Simulation summary

Formula & Space group & Functional & Result \\
\hline
Bi$_2$Al$_2$Pb$_3$BaO$_{12}$ & I4mm & PBEsol & lowest optical phonon at the zone centre (negative if imaginary) -100.0 cm⁻¹ \\
TiW$_2$ZrSi$_4$ & Pmm2 & r²SCAN & longest distance from Si to its first shell of neighbours 3.216 Å \\